Simulation summary

At the ωB97M-V//PBE0-D3(BJ) level, the gas-phase reaction Te(iPr)2 → Te(iPr) + iPr shows a ΔH_diss(298 K) of the bond of 202.5 kJ mol⁻¹, a G(products) − G(reactants) at 298 K and 1 bar of 142 kJ mol⁻¹, a G(products) − G(reactants) at 500 K and 1 bar of 100 kJ mol⁻¹ and a G(products) − G(reactants) at 700 K and 1 bar of 58 kJ mol⁻¹.
At the rev-vdW-DF2 level, a (110)-oriented surface of Rh2Si in Pnma (outer planes as cut: Rh/Rh/Si/Si at depths of 0.0/0.4/0.6/0.8 Å, axes: 5.5 × 3.9 × 7.4 Å) (remark: not checked against measurements) shows a surface energy γ of 2.38 J/m².
According to DFT-r2SCAN, P_Si in HfSiO4 in I4_1/amd (charge state -1, Cs symmetry) has a mean separation of the defect's phosphorus atom from 3 neighbouring oxygen atoms of 1.581 Å and a net spin magnetic moment of 0 Bohr magnetons.
According to scalar-relativistic r2SCAN, the aluminum–calcium neutral-atom pair in isolation (vs. E_cm, classical scattering on the repulsive part of V(r), lowest state found) (remark: not checked against measurements) has a momentum-transfer cross section at 100 eV of 3.34 Å², a momentum-transfer cross section at 300 eV of 1.75 Å², a momentum-transfer cross section at 1000 eV of 0.756 Å² and a momentum-transfer cross section at 3000 eV of 0.325 Å².